Computed values

Within r²SCAN with HSE06 band edges, interstitial hydrogen in ZnSiAsP (space group Cc, monoclinic) is found to have a (+1/-1) defect level above the top of the valence band of 1.02 eV and a (+1/-1) defect level below the bottom of the conduction band of 0.79 eV.
Nb on Hf's site next to Sn on Hf's site in monoclinic HfO2 (space group P21/c) was studied in r2SCAN, where its (+1/0) defect level above the top of the valence band equals 3.14 eV, its (0/-2) defect level above the top of the valence band equals 3.76 eV and its (-2/-3) defect level above the top of the valence band equals 4.22 eV.